MnAl2 (space group P4/mmm, no. 123) by r²SCAN -> density 3.67 g/cm³, energy above competing phases 101 meV/atom, cohesive energy 3.63 eV/atom, states at Fermi level 0.58 per eV per atom
Cu2GaBS4 (space group I-4, no. 82) by r²SCAN -> density 4.29 g/cm³, energy above competing phases 9 meV/atom, cohesive energy 4.15 eV/atom
BiCdO2Cl (space group P2_1/m, no. 11) by r²SCAN+rVV10 -> density 6.97 g/cm³, energy above competing phases -7 meV/atom, cohesive energy 3.61 eV/atom
Dy2MnIr3 (space group P6_3/mmc, no. 194) by r²SCAN -> density 14.99 g/cm³, energy above competing phases 15 meV/atom, states at Fermi level 0.65 per eV per atom
SrMg2Bi2 (space group P-3m1) by r²SCAN+rVV10 -> density 5.82 g/cm³, energy above competing phases -105 meV/atom, cohesive energy 2.89 eV/atom
Ru7IrO16 (space group Immm, no. 71) by r²SCAN -> density 7.62 g/cm³, energy above competing phases 0 meV/atom, cohesive energy 5.19 eV/atom, states at Fermi level 0.35 per eV per atom
CuBSeS (space group Cc) by r²SCAN -> density 4.99 g/cm³, energy above competing phases 35 meV/atom, cohesive energy 4.19 eV/atom
Tl2Hg5Te8 (space group I-4m2, no. 119) by r²SCAN+rVV10 -> density 7.61 g/cm³, energy above competing phases 32 meV/atom, cohesive energy 2.03 eV/atom